Computed values

Compound, Space group, Case, Theory, Remark, Result
the reaction CCHCHCHC* → CHCHC* + CHC* on Rh(211) precovered with 5.6 O per nm², -, 1.07 nm² cell, rev-vdW-DF2, "this method missed its lab check on clean surfaces' barriers; the layer rearranges into a higher form than its reference, and a lower one may exist; the search may have missed a lower arrangement of the layer", "activation barrier from the adsorbed reactant 1.66 eV; reverse activation barrier from the separately adsorbed products 0.96 eV; energy of the transition state less that on the clean surface, both relative to the gas 1.10 eV"
amorphous In-Zn oxide (In:Zn = 2:1), -, "O atom (bonded to 2 In and 2 Zn; 3.44 Å from the defect) at an O vacancy holding one H (charge +1; as H on metal; the missing O was bonded to 3 In; nearest metals In at 2.1 Å, In at 2.2 Å, In at 2.5 Å, Zn at 3.1 Å and Zn at 3.1 Å)", r2SCAN, "such values missed their lab check; a learned potential made the glass; the sign means little, as η is near 1", quadrupole coupling C_Q of ¹⁷O 1.83 MHz; field-gradient asymmetry η 0.98
α-Al2O3, R-3c, "Ge on Al's site next to a vacancy of O, net spin 0 μB at charge -1 and 1 μB at charge -2", r2SCAN, "a lower electronic state was found; the carrier changes its orbital on the way; one vibration describes it poorly; such barriers missed their lab check, and real ones can be far lower", classical capture barrier from the configuration-coordinate curves (electron capture at charge -1) 0.10 eV; Marcus capture barrier (electron capture at charge -1) 0.03 eV
"aqueous conversion of [Fe(C10H12N2O8)(OH)]²⁻ (distorted pentagonal bipyramidal, sextet, ligand bound by 2 amine N and 4 carboxyl O) to [Fe(C10H12N2O8)(OH)]²⁻ (octahedral, sextet, ligand bound by 2 amine N and 3 carboxyl O)", -, "ligand, in any protonation state: ethylenediaminetetraacetate", PBE0-D3(BJ)/SMD//B3LYP-D4 with no outer waters, not checked against measurements, standard Gibbs energy change at 25 °C -10.7 kJ/mol
a single N adatom on monolayer MoSe2, -, -, rev-vdW-DF2, "the same calculation in r2SCAN+rVV10 missed its lab check on barriers; the adatom is metastable, as it's lower once it enters or rearranges the surface; it may sink or react before it hops", hopping diffusion barrier in the easiest direction 1.614 eV
ordered Hf₀.₅Zr₀.₅O₂, #7, "N-W pair (N_{O}–W_{Hf}), polar orthorhombic phase, Hf and Zr in alternate (001) planes, charge 0, spin 1/2, on the O site with 2 Hf and 1 Zr at a mean 2.11 Å, about C1 symmetry, nucleus: W with 1 N at 1.77 Å and 5 O at 1.99 to 2.30 Å, part of the defect and with the most spin", PBEsol on HSE06 geometries, "transition-metal guests' couplings missed their lab check; the orbital term is left out, and may be large; the isotropic part lacks core polarization", axial ¹⁸³W hyperfine coupling b (A∥ = a + 2b) -33.2 MHz
cubic potassium tantalum oxide KTaO₃, #221, "cubic perovskite, uniaxial tension along [111], lateral stresses relaxed", r2SCAN, "run without spin, though a magnetic state lies lower at the highest stress; past the first instability in r2SCAN", distance between the K-O neighbours that the load stretches most (at 30% tensile strain) 3.366 Å; distance between the K-O neighbours that the load stretches most (at 32.5% tensile strain) 3.416 Å; distance between the K-O neighbours that the load stretches most (at 35% tensile strain) 3.466 Å; distance between the K-O neighbours that the load stretches most (at 37.5% tensile strain) 3.517 Å; distance between the K-O neighbours that the load stretches most (at 40% tensile strain) 3.569 Å; distance between the K-O neighbours that the load stretches most (at 42.5% tensile strain) 3.620 Å
amorphous indium gallium zinc oxide with an atomic ratio of In:Ga:Zn = 1:2:1, -, "O atom (bonded to 2 Ga; to 1 In and 2 Ga without the defect; 1.99 Å from the defect) at interstitial H (charge -1; as a hydroxyl; nearest metals Zn at 2.5 Å, Ga at 2.5 Å, Ga at 2.6 Å, Zn at 2.9 Å and Ga at 3.1 Å)", r2SCAN, "not checked against measurements; a learned potential made the glass; it may ionize in a larger cell; metals trap two of the electrons, and in HSE06 such forms are almost never as stable as charge +1; includes a lasting rearrangement of the glass; without the cell's charged background, about 0.2 eV higher per unit of positive charge; with the core hole its sign may differ", initial-state O 1s binding-energy shift (relative to its element's mean in the defect-free film) -0.93 eV; initial-state O 1s binding-energy shift (relative to the same atom without the defect) -0.77 eV